DFT results

compound; space group; theory; incompressibility [GPa]
Pb4CdS3Se2; I4mm; PBEsol; 57
B2 MoW; -; PBEsol; 302
Ag3AsS4; I-42m; PET-OMat-S+D3(BJ) (machine-learned potential); 60
CdZn4SeTe4; Imm2; PET-OMat-S (machine-learned potential); 43
Ti3CuAl2; P2/m; EAM (force field); 100
Au3Ag8; C2/m; EAM (force field); 115
CdZn2S2Te; P3m1; PBEsol; 60
PdNiZnIn; F-43m; MACE-MPA-0 (machine-learned potential); 126